Computed values

formula, symmetry, system, theory, remark, result
Cs2Li4Br5Cl, I-42m, -, hybrid DFT (HSE06), -, calculated energy gap 5.82 eV
full-Heusler Fe₂GaNb, No. 225, -, DFT-PBEsol, -, density 9.139 g/cm^3; nearest-neighbor distance averaged over all atoms 2.530 Å; lattice constant a 5.842 Å; avg. NN distance at the Nb site (8 neighbors) 2.530 Å
tetragonal ordered KMg₀.₅Cd₀.₅Bi, No. 115, -, MS2, doubtful: the gap is so narrow that the bands may be crossed or inverted, calculated lowest direct bandgap 0.067 eV
tetragonal SnTi₂, No. 139, -, r2SCAN+SOC, -, N(E) within ~0.2 eV of EF 1.073 states/eV per atom; mean Fermi speed 1.873 10⁵ m/s
tetragonal HfInZnZr, No. 139, at 15 GPa, PET-MAD-S 1.6 (machine-learned potential), -, atomic volume 17.5 Å³/atom
tetragonal Hg₂MgN₄W, No. 121, -, GW (G0W0 from r2SCAN), -, calculated lowest direct bandgap 1.766 eV
hexagonal C₂SV₄Zn, No. 187, -, hybrid DFT (HSE06), -, E_form -0.67 eV per atom
cubic Al₇Ni, No. 225, -, DFT (r2SCAN), -, density 3.463 g/cm^3; nearest-neighbor distance averaged over all atoms 2.758 Å; lattice constant a 7.802 Å; avg. NN distance at the Ni site (12 neighbors) 2.758 Å